When interstitial S in zinc-blende InP (F-43m) (in the lowest form on its migration path) is calculated with r2SCAN meta-GGA (remark: this method missed its lab check), the relaxation volume (charge 0) is 22.3 Å³.
When a complex of a H interstitial defect and a H interstitial defect in CuAu-I ordered As2GaIn (In and Ga in alternate (001) planes (the real alloy is mostly random), charge 0, Cs symmetry, local vibrational mode: the 3rd highest of 4, mainly a rattling of the whole H2 molecule) is calculated with HSE06 at r²SCAN's lattice, the harmonic wavenumber (64-site cell, one k-point) is 652 cm-1.